DFT results

one CH4 molecule on a free-standing h-BN sheet one atomic layer thick with a hole made by removing 16 atoms in four pyrene-fused rings, its 10 edge atoms each bearing a single H, the defect, once relaxed, is different on its two sides, one of which is termed upper by rev-vdW-DF2 on r²SCAN+rVV10 geometries (remark: r2SCAN+rVV10 missed its lab check on the few such cases measured) -> adsorption energy (in its physisorption well on the way in from above, negative if bound) -0.161 eV